| Crystal | Symmetry | System | Theory | Remark | Result |
|---|---|---|---|---|---|
| orthorhombic ScMn$_{2}$ | Cmcm, no. 63 | (001) slab, top layer half a plane of Mn, then Sc | DFT-r2SCAN | - | tensile surface stress averaged over directions 0.6 N/m |
| monoclinic gallium oxide | - | S$_{\mathrm{O}}$–Sn$_{\mathrm{Ga}}$ center | PBE0 | S_O–Sn_Ga(+5) may not be converged | transition level above valence band (+5/+3) 1.16 eV |
| trigonal Sc$_{2}$CF$_{2}$ | P-3m1, no. 164 | Zr$_{\mathrm{Sc}}$ defect | r2SCAN+rVV10 with HSE06 band edges | - | transition level above valence band (+1/0) 1.85 eV; transition level below conduction band (+1/0) 0.01 eV |
| SrNb0.75Ge0.25O3 | Pm-3m | random alloy | DFT-r2SCAN | - | formation energy -2.9 eV/atom |